Simulation summary

| Compound | Symmetry | Method | Remark | Energy of formation [eV/atom] | experiment |
|---|---|---|---|---|---|
| Cd2Zn2STe2Se | Pm | DFT-LDA | doubtful: it includes the strain energy of another functional's geometry | -0.5 | - |
| In2B2AsSb3 | P-4m2 | DFT (r2SCAN) | - | 0.2 | - |
| Al₄NAs₂Sb | I-4, No. 82 | DFT (PBEsol) | - | -0.4 | - |
| CsScSe₂ | P-3m1, No. 164 | DFT (r2SCAN) | - | -1.8 | - |
| YAsV2O8 | I-4m2 | DFT (r2SCAN) | - | -2.5 | - |
| Cu3N | P6322 | DFT (PBEsol) | - | 0.4 | Cu3N (Pm-3m): formation enthalpy 17.8 kcal/mol (298 K) |
| ordered Rb₀.₅Li₀.₅Cl | Cmcm, No. 63 | DFT-LDA | - | -2.1 | - |
| Cu3AuN | Pm-3m | TM | - | 0.2 | - |
| Hg3Se2Te | Imm2 | DFT (r2SCAN) | - | -0.2 | - |
| ordered Sc₂Se₀.₅Te₂.₅ | R-3m, No. 166 | rVV10 | - | -1.2 | - |
| CdLaSn | P6₃/mmc, No. 194 | DFT (PBEsol) | - | -0.6 | - |
| BeInAlSe3S | P1 | DFT (PBEsol) | - | -0.7 | - |
| Mg₆SSe₅ | C2/m, No. 12 | DFT-LDA | - | -1.3 | - |
| CdHg2Be2O5 | R3m | hybrid DFT (HSE06) | doubtful: it includes the strain energy of another functional's geometry | -1.1 | - |
| Sc₄Ga₃Si₅ | Cm, No. 8 | DFT (PBEsol) | - | -0.5 | - |
| FePt₂Hg | P4/mmm, No. 123 | hybrid DFT (HSE06) | - | -0.4 | - |